Crystal	Symmetry	Case	Functional	Remark	Result
Ga vacancy with added 2 H near the interface of SiO2 on the polar faces of GaN	-	3.3 Å into the GaN from its (0001) gallium-face interface with SiO2 (interface 1)	r²SCAN	one site in one model; not checked against measurements	−ΔE for the capture of 2 free H atoms, with q = 0 before and after capture 9.38 eV; −ΔE for the capture of 2 free H atoms, with q = -1 before and after capture 9.54 eV; binding energy relative to 2 free H atoms (positive if bound), Fermi level at mid-gap of GaN 9.53 eV; energy released on binding 2 free H atoms, E_F = E_CBM of GaN 7.66 eV
bare Ni(111) surface	-	ordered monolayer of the carboxylic acid C7HF5O2 (R-COOH → RCOO* + ½ H2, R = pentafluorophenyl)	BEEF-vdW on rev-vdW-DF2 geometries	this kind of calculation missed its lab check	packing density with the lowest energy per molecule among 2.75, 3.21 and 3.85 3.85 molecules/nm²
interstitial F at the coincidence interface of Si-terminated CoSi2(111) with β-Si3N4(0001)	-	1 solute per 0.49 nm², 4:1 surface unit cell match, twist angle 0°, Si3N4 strain -1.2% and -1.2%	r²SCAN	not checked against measurements; an idealized interface, with no sites tried inside the Si3N4; depends on the coverage, as the cell is narrow; may not be fully relaxed; the fracture surfaces are metastable; includes a transfer of charge that parted faces wouldn't have	free-surface segregation energy from its most stable form, which pushes one Co off its site into an interstice, in bulk CoSi2 (negative if bound) (solute on the Si3N4 fracture surface) -3.81 eV
a-SiO2 with 4.1 surface OH sites per nm²	-	etch step (*O)2SiF2 + Cl2(g) → (*O)SiClF2 + *OCl (Cl2 breaking the Si-O back bond; once the site has reacted with 1 HF), at the silicon atom that originally has 1.57 and 1.58 Å Si-F bonds and 1.60 and 1.61 Å Si-O bonds, losing the 1.60 Å bond, 1.45 nm² per cell	HSE06-D3(BJ)//r²SCAN+rVV10 with a ωB97M-V cluster correction	r2SCAN+rVV10 missed its lab check on barriers; a higher saddle may lie on the way; a lower path may exist; a spin crossing wasn't calculated; one patch of a glass that a learned potential made; one site of one small amorphous model; the surface is metastable, as it has a lower form	intrinsic activation barrier (referenced to the adsorbed reactants) 3.41 eV; E_TS (relative to separated reactants) 2.95 eV; E_a,rev 1.80 eV; overall E_a (max. rise from any state to a later state) 3.41 eV
HfSiO4	I4_1/amd, tetragonal	Ti-P pair (Ti_Hf–P_Si), charge -3, spin 1, about C1 symmetry, nucleus: Hf with 8 O at 2.11 to 2.35 Å, 3.55 Å from the atom with the most spin	HSE06	hardly checked against measurements for such a metal; the isotropic part lacks core polarization	A_iso(¹⁷⁷Hf) 4.81 MHz; axial part (A∥ − A_iso)/2 of the ¹⁷⁷Hf hyperfine tensor -0.12 MHz
rhombohedral LaAlO3	-	Ti incorporated on the Al sublattice (Ti_Al), minimum-energy configuration at every charge state	HSE06	rough, as the host's stress is far from linear; the supercell may bias an open shell's anisotropy; not checked against measurements	thermodynamic transition level ε(+1/0) relative to the valence band maximum at a hydrostatic volumetric strain of -1.5% 4.128 eV; thermodynamic transition level ε(+1/0) relative to the valence band maximum at a hydrostatic volumetric strain of +1.5% 4.000 eV; thermodynamic transition level ε(+1/0) relative to the valence band maximum under +2% biaxial strain in the (001) plane 3.733 eV; defect level E(+1/0) − E_v in the most stable orientation, uniaxially stressed along [100] to -1% strain 3.989 eV; defect level E(+1/0) − E_v in the most stable orientation, uniaxially stressed along [100] to +1% strain 4.008 eV
cleavage of Hf-O in Hf(OH)3-OZr(OH)3 (cluster model for doped/mixed HfO2) by H3PO4, in water	-	3 additional explicit waters, etchant concentration 1 mol/L, via initial coordination of the entering group to the metal	r²SCAN-D4/SMD//B3LYP-D4	this method missed its lab check; the metal has fewer neighbors than in many solids, so may react far more easily than its film; the metal may hold too few waters; ωB97M-V's barriers on metals are below measured ones; forms with a further bridge, which can be much lower, were left out	activation free energy at 25 °C (largest rise from the reactants or any earlier minimum, on or off the pathway) 55.0 kJ/mol; log₁₀(k_TST/s⁻¹) per bond (25 °C, [etchant] = 1 M) 3.2
3C-GaP	-	Ga vacancy (V_Ga), net magnetization 3 μB (q = 0), 2 μB (q = -1)	DD-r²SCAN	the spin is unsure; such values missed their lab check	Franck–Condon relaxation energy in charge state 0 after a vertical transition from charge state -1 0.22 eV; mean number of phonons emitted (Huang–Rhys factor) on relaxing in charge state 0 from the charge -1 geometry 15; effective phonon energy ħΩ in charge state 0, along the 0/-1 configuration coordinate 14 meV; Franck–Condon relaxation energy in charge state -1 after a vertical transition from charge state 0 0.30 eV; mean number of phonons emitted (Huang–Rhys factor) on relaxing in charge state -1 from the charge 0 geometry 17; effective phonon energy ħΩ in charge state -1, along the 0/-1 configuration coordinate 16 meV
NbSi2	P6_222, hexagonal	P bound to the Si vacancy, 5 Nb and 7 Si around the phosphorus atom	PBEsol on rescaled r²SCAN geometries	not checked against measurements	vacancy trapping energy of interstitial phosphorus neglecting zero-point energy (positive when trapping is favorable) 5.87 eV; trapping energy of interstitial phosphorus at the vacancy (positive if trapping is favourable, including r2SCAN zero-point energy) 5.88 eV
Ta4N3	I4/mmm, tetragonal	C bound to the N vacancy, energetically most favorable N site	RPBE on rescaled r²SCAN geometries	not checked against measurements	log₁₀(N_vac/N_host) for a trapped C fraction of 0.5 at T = 100 °C -8.9; log₁₀(N_vac/N_host) for a trapped C fraction of 0.5 at T = 400 °C -5.2; log₁₀(N_vac/N_host) for a trapped C fraction of 0.5 at T = 800 °C -3.6
gaseous Hf(C5Me5)2H2	-	from the crystal with space group P21212, 8 formula units per primitive cell, hypothetical packing copied from the Zr analogue	rev-vdW-DF2	-	dipole moment μ 2.24 D; average length of the Hf–C bonds 2.493 Å
dimer-reconstructed Si(100)-(2×1) surface with each dimer atom capped by one H	-	etch step (*Si)SiCl3 + Cl(g) → *Si• + SiCl4(g) (Cl• breaking the last Si-Si back bond; once the site has reacted with 2 HCl), 1.18 nm² supercell	transition-state theory on HSE06-D3(BJ)//r²SCAN+rVV10	this method missed its lab check on barriers; a barrierless path may exist; its electronic state is in doubt; semilocal DFT tends to lower or remove radicals' barriers; the path was followed in a higher electronic state	log10 k_ads→TS (s⁻¹) at 25 °C, adsorbed state as reactant 4.2; log10 k_ads→TS (s⁻¹) at 250 °C, adsorbed state as reactant 7.6
perovskite CaTiO3 with 3 Nd for Ca and 3 Al for Ti in 8 formula units	-	one quasi-random cell, stress-free, space group P1, pseudocubic axes a ≤ b ≤ c	PBEsol	not checked against measurements	cell parameter a 3.782 Å; length of lattice vector b 3.792 Å; c-axis lattice constant 3.797 Å; V_cell/Z 54.45 Å^3
NiSi(010) surface step CH3N(CH3)CHC(CH2)O(ad) → CH3N(CH2)CHC(CH2)O(ad) + H(ad) (Ni/Si-terminated, cell edges b < a < c)	-	-	harmonic transition-state theory on optB88-vdW//rev-vdW-DF2	the same calculation in rev-vdW-DF2 missed its lab check on barriers	lg(k_fwd/s⁻¹) at 200 °C 2.0; lg(k_fwd/s⁻¹) at 300 °C 4.0; lg(k_fwd/s⁻¹) at 400 °C 5.5; 300 °C reverse rate constant per site at unit coverages, log10(k/s⁻¹) -0.2
Ti substituting for Ru at the Σ5 (210)[001] symmetric tilt grain boundary in CsCl-type RuAl	-	0.84 solute atoms per nm²	LAK + Landauer transport	the same calculation in r2SCAN missed its lab check on pure metals' clean boundaries; may not be converged	impurity-induced excess boundary resistance (resistance × area) 0.38 fΩ m²; area-normalized resistance 2.32 fΩ m²; average probability of electron reflection 75.5 %; Landauer–Büttiker conductance per unit area 0.3249 ×10¹⁵ S/m²
wet chemical oxidation of the Si-Ge bond in SiGe (cluster model Si(GeH3)2F-GeH3) by HO2⁻ in water	-	3 extra explicit H2O, [etchant] = 1 M, multistep oxidation pathway	ωB97M-V/C-PCM//B3LYP-D4	this method missed its lab check; the change with temperature is unreliable; another of the molecules may react from a side branch more easily; ωB97M-V's barriers for Ge and SiGe are far above those from measured etch rates	log₁₀(k_TST/s⁻¹) per bond (80 °C, [etchant] = 1 M) 7.0
V_O + H near the interface of a-HfO2 on a-Al2O3	-	0.9 Å into the a-Al2O3 from interface 1	HSE06	one site in one model	net spin polarization N↑ − N↓ in charge state +1 0.00 μ_B; nearest-neighbor distance of the H atom, to Al, charge state +1 1.689 Å; intrinsic atomic orbital charge, H atom, q = +1 -0.29 e
β-Si3N4(0001) functionalized with NH2 at 6.0/nm² and NH at 6.0/nm²	-	band of the scissor of NH2 bonded to Si (the higher in wavenumber of 2 such; one mode per cell) at the reacting site after the step N-H* + N-Hf(NH2)3* → (N)2Hf(NH2)2* + NH3 (earlier: HfCl4 binds at N-H and loses Cl as HCl, then NH3 replaces the grafted group's Cl with NH2, releasing HCl (three times)), 1.5 nm² surface cell	PBEsol	such values missed their lab check in r2SCAN+rVV10; the product may have lower forms	harmonic normal-mode frequency 1552 cm^-1
C	Fd-3m, cubic	B-Al pair (B_C–Al_C), charge -1, spin 1/2, about C3v symmetry, nucleus: C with 4 C at 1.52 to 1.55 Å, 2.28 Å from the atom with the most spin, mean of 3 alike	PBEsol on HSE06 geometries	-	¹³C Fermi contact term a 36.6 MHz; b(¹³C) (where A∥ = a + 2b) 4.58 MHz; ∫(ρ↑ − ρ↓) dV over the atom's Voronoi cell 0.040 electrons
Re-doped InGaZnO4 (R3m, 11.1% of In sites substituted, 1.4×10²¹ cm⁻³)	-	crystalline, Ga and Zn in distinct layers, ordered neutral dopants, lattice constants fixed at pristine r2SCAN values, SOC neglected	HSE06 on r²SCAN geometries	not checked against measurements	theoretical energy gap of the pure host crystal 2.995 eV
zinc-blende CdTe	F-43m	Ag on Cd's site next to P on Te's site, charge +2, Cs symmetry, local vibrational mode: the 2nd highest of 4	r²SCAN	the structure may be metastable in r2SCAN	mode frequency (harmonic) 265 cm^-1; harmonic frequency calculated in the 64-atom host supercell with one k-point 268 cm^-1
interstitial O near the interface of amorphous HfO2 on amorphous InGa3Zn2O8	-	0.7 Å into the amorphous HfO2 from interface 1, bonded to 1 O at charge +2, bonded to 2 Hf + 2 Zn at charge -2, Fermi level at the VBM of amorphous InGa3Zn2O8, against O2 molecules	HSE06	one site in one model; includes a wider rearrangement of the stack; not converged with the cell's size; not checked against measurements	formation energy of the 0 charge state 0.74 eV
O3 on Ge(110) terminated by one H atom per surface Ge atom	-	coverage 0.74 per nm², reacted: split into O2 (on Ge) and O (on Ge), 1 O-O bond opened	r²SCAN+rVV10	not checked against measurements; other products may be lower	E_ads for reactive adsorption from the gas phase (negative if exothermic) -4.66 eV
TiO2	I4_1/amd, tetragonal	anatase, shear system (010)[100], all other stress components zero	r²SCAN	past the first instability in r2SCAN; on a coarse k-mesh that may miss the band edges	band-gap energy at the highest point of the r2SCAN stress–strain curve 1.90 eV
reaction of H3PO4 with YCl2(H2O)–OY(OH)2(H2O) (model compound for Y2O3) that cleaves the Y–O linkage in aqueous solution	-	3 additional explicit waters, etchant concentration 1 mol/L, via initial coordination of the entering group to the metal	LC-ωPBE-D3(BJ)/SMD//B3LYP-D4	this method missed its lab check; includes the metal's uptake of water; the metal may hold too few waters; forms with a further bridge, which can be much lower, were left out	Gibbs free energy of the third intermediate (bond intact, new non-water ligand on the metal) relative to the separated reactants at 25 °C -149.1 kJ/mol; ΔG(isolated reactants → Y–O cleavage TS4) at 25 °C -142.8 kJ/mol
(0001) surface of GaN with three quarters of the topmost gallium atoms capped by NH2 and the remainder by NH3	-	etch step *Ga + *NH2 + HF(g) + H2O(g) → *Ga-F + H2O(g) + NH3(g) (HF turning NH2 into NH3, with H2O as the proton's relay), 1.05 nm² supercell	HSE06-D3(BJ)//r²SCAN+rVV10	not checked against measurements; the polar slab has an unscreened field	co-adsorption energy of both molecules before reaction (negative if bound) -0.96 eV; E_rxn, isolated reactants to isolated products -1.15 eV; energy of reaction from the isolated reactants to the adsorbed products, without desorption -0.03 eV
GaP (F-43m) with Ge on 6.25% of the P sites (1.5×10²¹ cm⁻³)	-	periodic array of neutral dopants, at the undoped r2SCAN lattice, no spin-orbit coupling	r²SCAN	not checked against measurements; the mass is rough, as the band is strongly mixed	doped-to-undoped band velocity ratio at the Fermi surface, corrected for supercell band folding 1.03
amorphous In-Ga-Zn oxide (In:Ga:Zn = 2:3:1)	-	O atom (bonded to 2 In and 1 Ga; 2.42 Å from the defect) at interstitial H (charge +1; as a hydroxyl; nearest metals Ga at 2.5 Å, In at 2.6 Å, In at 2.6 Å, In at 2.8 Å and Zn at 3.2 Å)	LAK on r²SCAN geometries	such values missed their lab check; a learned potential made the glass; includes a lasting rearrangement of the glass	C_Q (e²qQ/h) of ¹⁷O 4.19 MHz
amorphous InZnO_x (In/Zn = 1/3)	-	O atom (bonded to 1 In and 3 Zn; 3.57 Å from the defect) at interstitial H (charge +1; as a hydroxyl; nearest metals Zn at 2.2 Å, Zn at 2.3 Å, Zn at 2.5 Å, Zn at 2.7 Å and Zn at 2.7 Å)	r²SCAN	not checked against measurements; a learned potential made the glass; without the cell's charged background, about 0.2 eV higher per unit of positive charge; with the core hole its sign may differ	initial-state ΔBE(O 1s) vs. the O mean in the defect-free film 0.58 eV; initial-state oxygen 1s core-electron binding energy minus that of the same atom without the defect 0.07 eV
otherwise uncovered (110) surface of InSb	-	reaction Cl* + H* → HCl(g) (recombinative desorption) at two top atoms that face each other across a trough (In-Cl and Sb-H), 1.80 nm² supercell	transition-state theory on r²SCAN+rVV10	this method missed its lab check on barriers; the products lie above the transition state	log10 of the rate coefficient for crossing the barrier, in s⁻¹, at 300 °C 9.4; log10 of the rate coefficient for crossing the barrier, in s⁻¹, at 400 °C 9.8; log10 of the rate coefficient for crossing the barrier, in s⁻¹, at 500 °C 10.2
ZnInGaO4	R3m, rhombohedral	Ag incorporated on the In sublattice (Ag_In), ordered supercell, q = 0, 2 unpaired spins	PBEsol	-	Ag self-force constant along the softest principal axis 11.6 eV/Å²; intermediate principal value of the onsite force-constant tensor Φ_ii of the silver atom 17.5 eV/Å²; on-site IFC of Ag (stiffest axis) 17.5 eV/Å²
tetragonal rutile SnO2	-	Cu incorporated on the Sn sublattice (Cu_Sn), charge 0, spin 3/2, about C2v symmetry, nucleus: Cu with 6 O at 1.92 to 2.08 Å, part of the defect and with the most spin	HSE06	not checked against measurements; the ground state is unsure	⁶³Cu NQCC (eQV_zz/h) -14.7 MHz; asymmetry of the EFG tensor 0.42